Computed values

When Ca5Ni9P7 in P-6, #174 is calculated with r2SCAN meta-GGA, the ⟨ε_2^inter⟩ (800–2500 nm) is 26. We ran r²SCAN+rVV10 on Cs2AgIrCl6 in Fm-3m, #225 and found that its formation energy relative to the convex hull is 0.0 meV atom⁻¹, its atomisation energy per atom is 3.46 eV atom⁻¹, its crystallographic density D_x is 4.99 g cm⁻³ and its heat of formation with spin-orbit effects included is -1.443 eV atom⁻¹.